Calculated properties

Crystal	Space group	Theory	Debye temperature from elastic constants [K]
tetragonal In₂NAs	P-4m2	PBEsol	247.9